Simulation summary

revPBE predicts that InBN2 in P-4m2 (remark: without LO-TO splitting) has a highest zone-center phonon frequency of 865 cm-1.

PET-OMat-S (machine-learned potential) gives NiCrBa2O6 in P4/mmm (remark: doubtful: it relaxed to a cell whose proportions differ from the given one's by over 8%; without LO-TO splitting) a highest zone-center phonon frequency of 649 cm-1.